monoclinic HfO2 (space group P21/c), Sn on Hf's site next to Ta on Hf's site, net spin 1 μB at charge 0 and 0 μB at charge -1 | DD-r2SCAN (remark: one charge is never the lowest (negative U); the host also self-traps holes; such values missed their lab check) | emission width at 0 K (hole capture at charge -1) 0.59 eV
4H-SiC (space group P63mc), vanadium (V, which isn't a vacancy) on Si's site next to a vacancy of Si, on the hexagonal site of Si and the quasi-cubic site of Si, net spin 1 μB at charge -2 and 0 μB at charge -3 | DD-r2SCAN (remark: the spin is unsure; may be a broken-symmetry spin state; such values missed their lab check) | emission width at 0 K (hole capture at charge -3) 0.35 eV
wurtzite gallium(III) nitride (space group P63mc, No. 186), complex of Ge substituting for Ga and Mn substituting for Ga (GeGa–MnGa), N↑ − N↓ equivalent to 4 μB at q = +1 and 5 μB at q = 0 | r2SCAN (remark: such values missed their lab check) | emission width at 0 K (electron capture at charge +1) 0.46 eV